monoclinic InGaZnO4 (P2/m), sulfur substituting for oxygen, Ga and Zn ordered in rows, charge 0, on the O site with 1 Ga at 1.94 Å and 3 In at 2.21 to 2.23 Å, atom: In with 5 O at 2.13 to 2.26 Å and 1 S at 2.46 Å, 2.5 Å from the defect by r²SCAN ΔSCF (remark: such values missed their lab check, which had only other elements) → indium 3d core-electron binding energy minus its value at the same site in the defect-free lattice -0.02 eV, ΔE_B(In 3d) relative to the perfect-crystal In site average 0.01 eV, initial-state contribution to the In 3d core-level shift relative to the same site in the perfect crystal 0.13 eV, final-state contribution to the In 3d core-level shift relative to the same site in the perfect crystal -0.15 eV